Calculated properties

formula  symmetry  case  theory  result
Mg4Ag5Bi  P4/mmm  -  PET-OMat-S (machine-learned potential)  softest optical mode frequency at q = 0 (negative if unstable) 27.39 cm^-1
Sr3ZnPtO6  R-3c  substitutional Cd impurity at the Zn site, 1 in every 4 substituted  r²SCAN  calculated widest DOS gap near the Fermi level EF 3.031 eV; calculated E_LUMO − E_HOMO 3.031 eV